Computed values

The (001) surface plane of Zr-Ir-Be compound ZrIrBe (Pmma) (slab: large) was studied in r2SCAN, where its E_ads(H) from r2SCAN equals -0.944 eV. The (102) surface plane of lead lanthanum oxide (PbLaO) (P4/nmm) was studied in r2SCAN, where its E_ads(H) from r2SCAN equals -0.18 eV.